(10-1)-oriented SO3 surface (P21/c), O termination above S; r2SCAN+rVV10; change in distance of the outermost O atoms from the slab midplane on relaxation: 0.05 angstrom
La2Si2O7 (P1), Cl on O's site, site 1a at 0.64 0.04 0.01, in the growth that favours it most; r2SCAN with HSE06 band edges (remark: further charges may be stable); defect formation energy at the valence band maximum (q = +1): -1.54 eV
CuBSe2 (Pna21), V_Se defect, Wyckoff position 4a (0.11, 0.14, 0.61); DD-RSH-CAM (remark: further charges may be stable); charge-state transition level (-/2-) referenced to the VBM: 1.43 eV; charge-state transition level (-/2-) under the CBM: 1.44 eV
(001)-oriented Au2Ca surface (Imma), 2 Au termination above Ca; DFT (r2SCAN); E_vac − E_F: 4.37 eV
hexagonal Y2O2S, V_S defect; hybrid DFT (HSE06) (remark: further charges may be stable); charge-state transition level (2+/+) referenced to the VBM: 2.17 eV; charge-state transition level (2+/+) under the CBM: 1.97 eV; charge-state transition level (+/0) referenced to the VBM: 3.01 eV; charge-state transition level (+/0) under the CBM: 1.13 eV
Th2O9P2 (Cmce), Th_i defect, at the allowed chemical potentials that minimize its formation energy; r2SCAN with HSE06 band edges; midgap formation energy: 3.23 eV
(110)-oriented GaFeY2C surface (P4/mmm), half a plane of Y termination above FeGaC; DFT (r2SCAN); E_vac − E_F: 2.76 eV
Fe2BaCl8 (C2/c); r2SCAN+U+rVV10; exfoliation energy normalised by in-plane area: 8.0 meV/Å²; energy per atom required to isolate a layer from the bulk: 34 meV atom⁻¹; single-layer ionisation potential: 8.33 eV; monolayer EA: 5.43 eV; monolayer thickness between outermost atomic centers: 5.23 angstrom
(110)-oriented tetragonal GeP surface (I4mm), GeP termination above GeP; DFT (r2SCAN); change in distance of the outermost P atoms from the slab midplane on relaxation: 0.01 angstrom; change in distance of the outermost Ge atoms from the slab midplane on relaxation: -0.13 angstrom
(110)-oriented C3H9F6N3O2V2 surface (P2221), HF termination above HF and H2F, from the bulk band edges; r2SCAN+U+rVV10; electron affinity: 3.59 eV
Mg3As2 (Ia-3), self-trapped hole; DFT (r2SCAN) (remark: no self-trapped carrier was found); polaron self-trapping energy: 0.00 eV
Ba3Y2O6 (I4/mmm), Ba vacancy, site 4e at 0 0 0.18; r2SCAN with HSE06 band edges; emission linewidth at 300 K for electron capture by the -1 charge state: 0.58 eV